First-principles data

| Formula | Symmetry | System | Method | Result |
|---|---|---|---|---|
| Y3Ta2N5O2 | I4/mmm | on the lattice of La3Ta2N5O2 | EV93 | hole mass (harmonic mean over directions) 0.860 m_e |
| monoclinic K6Fe2O5 | Cm, No. 8 | ε = +1.6% along [001], all other strain components zero | DFT-HSE06 | mean distance to the nearest neighbour 2.242 Å; shortest distance from O to its first shell of neighbours 1.852 Å; longest distance from O to its first shell of neighbours 1.893 Å |